When Sc6AgC3 (P21/m) is calculated with r²SCAN, the average Bader charge of Sc is 1.49 e, the average Bader charge of Ag is -1.81 e and the average Bader charge of C is -2.38 e.